DFT results

[DFT-HSE06] monoclinic HfO2 [P21/c], Mo on Hf's site, charge -2, spin 1, about C1 symmetry, nucleus: Hf with 7 O at 1.99 to 2.28 Å, 3.93 Å from the atom with the most spin (remark: hardly checked against measurements for such a metal; this charge is never the stable one; the isotropic part lacks core polarization): isotropic hyperfine coupling constant of ¹⁷⁷Hf = 4.66 MHz, dipolar ¹⁷⁷Hf hyperfine coupling constant T (A∥ = a_iso + 2T) = 0.30 MHz
[rev-vdW-DF2] Pd in place of one Si atom 0.6 Å below the Si-terminated C54-TiSi2(111) surface, axes a < b < c (remark: the clean surface is partly reconstructed; metastable, as a structure with a displaced host atom lies lower): Δz of Pd from the topmost clean-surface atoms (positive outward) = 0.10 Å, distance of Pd from the ideal lattice position = 0.78 Å, d_min(Pd–Si) = 2.41 Å, d_min(Pd–Ti) = 2.56 Å, QTAIM charge of Pd = -0.72 e, maximum displacement of the host atoms = 0.32 Å
[rev-vdW-DF2] surface reaction BF(ads) → B(ads) + F(ads) on Ir(211) (remark: the barrier may be too low, as DFT didn't follow the whole path): B–F distance in the transition state, breaking bond = 2.38 Å, magnitude of the imaginary vibrational wavenumber at the saddle point, slab kept rigid = 99 cm-1, total net Bader charge of the adsorbed species in the TS geometry = -0.27 e, ΔZPE‡ (forward) = -0.03 eV
[DFT-r2SCAN] an extra Ru atom in amorphous silicon oxycarbide with 9% C and no H, charge -1, mean over cells' lowest sites (remark: the glass is a bond-switching model): atoms-in-molecules (AIM) charge on Ru = -0.62 e, total magnetization = 1 μ_B
[r2SCAN+rVV10] 3L-WS2 with AbA/CaC/AbA stacking order, stacking read from the bottom up, capitals denote anions, perpendicular displacement field D/ε0, positive from bottom to top, ions clamped, steps taken as upper minus lower vacuum with the bare field's potential drop subtracted (remark: not checked against measurements): potential step under an external out-of-plane electric field of 2 V/nm = 3059.1 mV
[RPBE on rescaled r2SCAN geometries] cubic Al [Fm-3m, #225], Cu on one Al site paired with F displaced from the center of a second, vacant Al site, periodic simulation cell of 108 sites (remark: not checked against measurements; takes r2SCAN's k-mesh correction, which is too large for this functional; may include binding to the vacancy beside F; may not be converged with the k-mesh; only an order of magnitude, with no vibrational entropy): base-10 logarithm of the mass-action constant for pair formation at 100 °C (dilute solution, concentrations per host atom) = 2.5, base-10 logarithm of the mass-action constant for pair formation at 400 °C (dilute solution, concentrations per host atom) = 2.0
[TASK on r2SCAN geometries] bulk InP (F-43m) in which Te substitutes for 6.25% of the P (N_Te = 1.2×10²¹ cm⁻³), periodic dopant array, charge state q = 0, cell fixed to the undoped r2SCAN+rVV10 lattice, no SOC (remark: not checked against measurements): free-electron-to-donor ratio n/ND = 1
[r2SCAN+rVV10] free-standing monolayer h-BN with a four-atom hole (one N and its three neighbours) whose 6 rim atoms are replaced by O, in a periodic sheet of 68 atoms: total spin moment Ms = 0.00 μ_B, radius of the widest straight channel through the sheet (to the nuclei) = 2.55 Å, out-of-plane buckling = 0.01 Å, largest displacement of an atom as the defect relaxes = 0.10 Å
[DFT-PBEsol] CaTiO3 perovskite, orthorhombic Pnma film, (110) epitaxy, isotropic in-plane strain -2%, pseudocubic axes b ≥ a (remark: the same calculation in r2SCAN+rVV10 missed its lab check; r2SCAN+rVV10 missed a lab check of how strain shifts anatase's soft mode): a-axis soft-mode frequency = 33 cm-1, soft phonon frequency for polarization along b = 33 cm-1, polar soft-mode frequency ωSM along c = 65 cm-1, relative weight of the soft mode in the phonon part of the permittivity (E ∥ a) = 0.58, relative weight of the soft mode in the phonon part of the permittivity (E ∥ b) = 0.58, ratio of the soft-mode dielectric strength to the ionic permittivity along c = 0.11
[r2SCAN with semicore states] amorphous indium gallium zinc oxide with an atomic ratio of In:Ga:Zn = 2:1:1, In atom (bonded to 6 O at 2.08 to 2.42 Å), no defects, quench #2 (remark: such values missed their lab check, which had only other elements; a learned potential made the glass): indium-115 quadrupolar coupling C_Q = 299 MHz
[CCSD(T)//ωB97X-D3(BJ)] electron-induced loss of a singly charged hydrogen cation from gas-phase SnH2(AsH3) leaving neutral SnH(AsH3) and 2 free electrons (remark: not checked against measurements): Eth (thermochemical, 0 K) = 16.28 eV
[r2SCAN+rVV10] vacancy-compensated La-doped Pca2₁ HfO2, La on 6.25% of cation sites and vacancies on 1.56% of O sites, (111) film, -1% biaxial strain, Hf30La2O63 SQS cell, single domain, axis 1 = long axis, axis 3 ∥ P (fluorite reference) (remark: not checked against measurements): elastic constant C44 = 95 GPa, elastic constant C55 = 89 GPa, elastic constant C66 = 124 GPa
[scalar-relativistic r2SCAN] an isolated pair of neutral O and Hg atoms, lowest electronic state found, positive if the Hg end is positive: electric dipole moment at an internuclear distance of 0.5 Å = -1.73 D, electric dipole moment at an internuclear distance of 0.6 Å = -1.43 D, electric dipole moment at an internuclear distance of 0.7 Å = -1.85 D, electric dipole moment at an internuclear distance of 0.8 Å = -2.11 D, electric dipole moment at an internuclear distance of 0.9 Å = -1.90 D, electric dipole moment at an internuclear distance of 1 Å = -1.23 D
[transition-state theory on r2SCAN+rVV10 with PBEsol's prefactor] single rhodium adatom on rhodium (111) with platinum on a quarter of the top-layer lattice sites (remark: not checked against measurements; functionals disagree on its spin; the slab's magnetism may be an artefact; the added element's arrangement is assumed): surface-diffusion hop rate per path, lowest-barrier direction, 25 °C = 2.8e+08 s⁻¹, surface-diffusion hop rate per path, lowest-barrier direction, 100 °C = 1.7e+09 s⁻¹, surface-diffusion hop rate per path, lowest-barrier direction, 250 °C = 1.3e+10 s⁻¹, surface-diffusion hop rate per path, lowest-barrier direction, 400 °C = 3.9e+10 s⁻¹
[B2GP-PLYP-D3(BJ)//ωB97X-D3(BJ)] gas-phase dissociative ionization e⁻ + Fe(CO)3(CNMe) → Fe(CO)3⁺ + CNMe + 2 e⁻, CNMe: methyl isocyanide (remark: not checked against measurements; a ground state's spin is unsure; spin-contaminated): Eth (thermochemical, 0 K) = 8.76 eV
[PBE0-D3(BJ)//ωB97X-D3(BJ)] gas-phase dissociation SbH2(SMe) → SbH(SMe) + H (remark: not checked against measurements): BDE at 0 K = 2.56 eV
[DFT-r2SCAN] amorphous In-Zn oxide (In:Zn = 2:1), O atom (bonded to 3 In; 2.57 Å from the defect) at interstitial H (charge -1; as H on metal; nearest metals Zn at 1.6 Å, Zn at 1.7 Å, In at 3.0 Å, Zn at 3.3 Å and In at 3.4 Å) (remark: such values missed their lab check; a learned potential made the glass; usually not the lowest form at this charge): ¹⁷O QCC (C_Q) = 4.09 MHz, EFG asymmetry parameter η = 0.60
[DFT-HSE06] substrate-free 1L 2H-MoSe2 with one Cl adatom (remark: such sites, shapes and spins missed their lab check): vertical height of Cl above the outermost atomic layer of the monolayer, charge state 0 = 2.47 Å, q_Bader(Cl), charge state 0 = -0.39 e, overall spin moment when the charge is -1 = 0.0 μ_B, distance from Cl to the nearest Se atom, charge state q = -1 = 3.09 Å, vertical height of Cl above the outermost atomic layer of the monolayer, charge state -1 = 2.46 Å, q_Bader(Cl), charge state -1 = -0.73 e
[HSE06 at r2SCAN's lattice] alpha-Al2O3 [R-3c, #167], H–H defect pair (H(i)–H(i)), charge +2, C1 symmetry, local vibrational mode: the 2nd highest of 6, mainly a stretch of O-H (remark: rough, as the stretch pulls hard on its neighbours): harm. freq. = 3299 cm-1
[RPBE//PBE0-D3(BJ)] gas-phase reaction Al(iPr-amd)I2 → Al(CH3)I2 + CH3CH(CH3)NC(CH3)NCHCH3, iPr-amd: N,N'-diisopropylacetamidinate (remark: not checked against measurements): ΔrH(298 K) = 199.1 kJ mol⁻¹
[ωB97M-V//ωB97X-D3(BJ)] gas-phase elimination of an atomic chlorine anion from SnCl(NH2)3⁻ to leave Sn(NH2)3 (remark: not checked against measurements): ΔE of dissociation at 0 K = 1.17 eV
[PBEsol ΔSCF on r2SCAN+rVV10 geometries] non-crystalline InGaZnO4 carrying 6.9 OH per nm² of surface, C atom (in CO; bonded to O, and to O and In of the surface) of reacted CO (turned into CHO2 (with OH from the slab, on In and Zn)), at a coverage of 0.86/nm² (remark: its lab check passed, but had no case like this; one small patch, and a learned potential made the glass; the surface is metastable, as it has a lower form; other products may be lower; less sure, as electrons probably drifted into a level that the hole pulls down): C 1s XPS peak position on a binding-energy scale zeroed at the adsorbate-free surface's vacuum level and calibrated with one measured line = 292.79 eV
[rev-vdW-DF2] RuCp(CO) adsorbed on Ru(0001): net adsorbate charge (Bader partitioning of the electron density) = -0.35 e, change in work function due to adsorption of one adsorbate per 1.02 nm² = -0.84 eV, highest harmonic vibrational frequency of the adsorbate = 3159 cm-1
[HSE06 on r2SCAN geometries] amorphous In-Ga-Zn oxide (In:Ga:Zn = 3:1:2), O atom (bonded to 3 In and 1 Zn; 3.02 Å from the defect) at an O vacancy holding two H (charge 0; as two H on metals; the missing O was bonded to 2 In and 1 Ga; nearest metals In at 1.8 Å, Ga at 2.1 Å, In at 2.4 Å, Ga at 3.1 Å and Zn at 3.4 Å) (remark: such values missed their lab check; a learned potential made the glass; includes a lasting rearrangement of the glass): ¹⁷O QCC (C_Q) = -2.77 MHz
[r2SCAN + SOC + Boltzmann transport with a constant mean free path] PtCd [P4/mmm], r2SCAN structure (remark: the same calculation in r2SCAN missed its lab check; the mean Hall coefficient's sign depends on the scattering that is assumed): low-field Hall coefficient R0 for H ∥ a at T = 295 K = -0.600 ×10⁻¹⁰ m³/C, ordinary part of the weak-field Hall coefficient at 295 K for H//c (RH < 0 if electron-like) = 4.02 ×10⁻¹⁰ m³/C, ordinary Hall effect (OHE) coefficient averaged over orientations at 295 K (weak field, negative for electrons) = 0.941 ×10⁻¹⁰ m³/C
[ωB97M-V//ωB97X-D3(BJ)] gaseous SnF2(NH2)2, name: diamidodifluorotin: Sn 5s character of the excess-electron orbital in the relaxed anion = 29 %, Sn 5p character of the excess-electron orbital in the relaxed anion = 26 %, N 2p character of the excess-electron orbital in the relaxed anion = 23 %, F 2p character of the excess-electron orbital in the relaxed anion = 14 %, proportion of the added electron's orbital lying outside the occupied shells of the free atoms at the optimized anion geometry = 6 %, root-mean-square orbital radius r_rms of the excess electron (relaxed anion) = 2.0 Å
[a collision-limit estimate on ωB97M-V//PBE0-D3(BJ)] gas-phase reaction SnH2Br2 → SnHBr2 + H (remark: not checked against measurements): log10(k∞,max/s⁻¹) at 200 °C = -15.5, log10(k∞,max/s⁻¹) at 300 °C = -9.9, log10(k∞,max/s⁻¹) at 400 °C = -5.9
[ωB97X-D3(BJ)] abstraction reaction RhCl(CO)2 + SiH3 → Rh(CO)2 + SiH3Cl in the gas phase: partial atomic charge (Hirshfeld) on Rh in product 1 = 0.03 e, r(Si–Cl) for the bond formed in the second product = 2.05 Å, Mayer's bond order for the new silicon-chlorine bond in the second-listed product = 1.13, Hirshfeld atomic charge of Si in the second reaction product = 0.34 e
[r2SCAN+rVV10] layered hexagonal ZnO doped with 16.7 cat% Mg, held flat, stress-free, Zn40Mg8O48 SQS supercell, one configuration: unit-cell volume per cation site = 22.31 Å³, axial ratio = 1.281
[r2SCAN on r2SCAN+rVV10 geometries] non-crystalline SiO2 carrying 4.1 OH per nm² of surface, O atom (in C3H9O3Si; bonded to C and Si; accepting an H bond from O) of the adsorbed product of the step O-H* + SiPh(OMe)3 → O-Si(OMe)3* + C6H6, at a coverage of 0.69/nm² (remark: one small patch, and a learned potential made the glass; the surface is metastable, as it has a lower form; the product may have lower forms): Bader effective charge of oxygen in the ground state = -1.38 e, Bader charge on O in the core-hole state, including the charge of the hole = -0.78 e, extra electrons in the adsorbate's Bader volumes with the core hole relative to the ground state (overestimate of charge transfer) = 0.10
[CCSD(T)//ωB97X-D3(BJ)] gas-phase dissociative ionization e⁻ + Mo(NCMe) → Mo + MeCN⁺ + 2 e⁻, NCMe: acetonitrile (remark: not checked against measurements): Eth (thermochemical, 0 K) = 12.75 eV
[optB88-vdW on rev-vdW-DF2 geometries] adsorbate-free Pt(111) surface, ordered monolayer of the thiol C8H18S (R-SH → RS* + ½ H2, R = octyl), areal density 4.28 nm⁻², 2-molecule supercell (remark: this kind of calculation missed its lab check; such changes were mostly too negative; noisy by about 0.05 eV): work function shift relative to the uncoated surface = -2.18 eV